crystal, case, functional, remark, "outward translational energy of desorbed CuS (estimated, 9.019 eV recoil) [eV]"
S/Cu(111) at a coverage of 1.5 atoms/nm², "recoil ejection of CuS from the surface, kick along the outward normal to the group CuS as a whole with ligands that it shared with its neighbours, which has 9 Cu-Cu and 2 S-Cu bonds to the surface and whose Cu lies 1.60 Å below the highest atom, 0.66 nm² cell at 0 K", r²SCAN molecular dynamics, not checked against measurements, 1.01